r2SCAN+D4 run on GaS in P63mc, #186, point defect Bi_S (site 1 of 4), 1 of 24 replaced (remark: doubtful: the moment doesn't fit the electron count, so bands are partly filled on this k-mesh) finished: net spin magnetisation per cell = 0.750 μ_B, largest on-site spin moment = 0.157 μ_B